Calculated properties

thermal ALD of CuAl on Al/Cu-terminated η2-CuAl(001) (axes b < c < a) from [Cu(Me-amd)]2, then Al(CH3)3, doses: 10 Pa for 2 s then 100 Pa for 10 s, with 5 s purges, Me-amd: N,N'-dimethylacetamidinate by a mean-field microkinetic model on optB88-vdW//rev-vdW-DF2 (worse than guessing on published processes) (remark: this model missed its lab check; growth from the precursor alone may be false; the precursor already loosens a ligand as it lands; the model has no sink for the precursor's carbon, so any that stays limits growth; saturation is unsure, as dense layers rebuild the surface; unlimited, CVD-like growth from an endless supply of gas, off the film's composition, with solid C favoured; the co-reactant alone keeps depositing its own metal) => net Al GPC at 400 °C 4.0 atoms/nm², net Cu GPC at 400 °C 2.3 atoms/nm²
alpha-Al2O3 [R-3c], Ge on Al's site next to interstitial O, charge 0, spin 1/2, about C1 symmetry, nucleus: Al with 7 O at 1.87 to 2.12 Å, 2.01 Å from the atom with the most spin by PBEsol on HSE06 geometries (remark: this charge is never the stable one; the isotropic part lacks core polarization) => ²⁷Al isotropic hyperfine coupling constant -19.9 MHz, ²⁷Al dipolar hyperfine coupling b (A$_{∥}$ = a$_{iso}$ + 2b) -0.95 MHz